First-principles data

r²SCAN+rVV10 predicts that tetragonal (P42/nmc) ZrO2 with La on 12.5% of the cation sites and compensating vacancies on 3.12% of the O sites, with the dopants filling adjacent cation planes in turn, normal to the polar phase's b axis (stress-free, Zr28La4O62 cell) (remark: this method missed its lab check; the tetragonal cell is distorted, and is tetragonal only on average) has a direction-averaged clamped-strain static permittivity of 28.4, a smallest principal value of ε_r^S (static) of 23.9, an intermediate principal value of the clamped static dielectric tensor of 29.0 and a largest principal static ε_r at constant strain of 32.3.